{"formula": "Ta2BaO6", "sg": "#162", "xc": "GGA-PBEsol", "remark": "doubtful", "mean electron mass [electron masses]": 1.90}
{"formula": "Al2RbKAs2O", "sg": "#2", "xc": "GGA-PBEsol", "remark": "doubtful", "mean electron mass [electron masses]": 0.21}
{"formula": "CdZn2STe2", "sg": "Imm2", "xc": "r2SCAN+SOC", "mean electron mass [electron masses]": 0.12}
{"formula": "BiLiSrTe3", "sg": "#11", "xc": "SOGGA", "mean electron mass [electron masses]": 0.19}